First-principles data

(110) ScHfCu2 surface [P4/mmm], 4.5 Å thick film by PET-OMat-S (machine-learned potential) => surface energy γ 1.34 J m⁻²
ScCrC2 [P63/mmc], (11-20) surface, 8.1 Å film by GGA-PBE (remark: doubtful) => surface energy γ 2.59 J m⁻²
TaP4 [P4/mmm], (101) surface, 8.1 Å film by MACE-MPA-0 (machine-learned potential) => surface energy γ 0.89 J m⁻²
(100) TiGeO4 surface [Cmmm], 9.6 Å thick film by rigid-ion Morse (force field) => surface energy γ 1.91 J m⁻²
(100) NiCu2 surface [Immm], 6.2 Å thick film by LDA (remark: doubtful: it includes the strain energy of another functional's geometry) => surface energy γ 2.37 J m⁻²
delta-TiH2 [Fm-3m], (110) surface, 14.1 Å film by r²SCAN => surface energy γ 1.73 J m⁻²
ZrS2 (zirconium disulphide) [P2_1/c], (010) facet, 12.7 Å thick film by GGA-PBEsol => surface energy γ 1.06 J m⁻²
(11-20) AlBP2 surface [P3m1], 3.5 Å thick film by GGA-PBE (remark: doubtful: it includes the strain energy of another functional's geometry) => surface energy γ 0.45 J m⁻²
(11-20) ordered AlP0.4As0.6 surface [R3m], 8.0 Å thick film by GGA-PBE => surface energy γ 0.75 J m⁻²
(100) Mn2InB2 surface [Cmmm], 8.6 Å thick film by rev-vdW-DF2 (remark: doubtful: it includes the strain energy of another functional's geometry) => surface energy γ 2.68 J m⁻²
(001) CoFe surface [Imma], 7.9 Å thick film by MEAM (force field) => surface energy γ 2.46 J m⁻²
(100) TiMo5 surface [P2/m], 8.3 Å thick film by EAM (force field) => surface energy γ 2.59 J m⁻²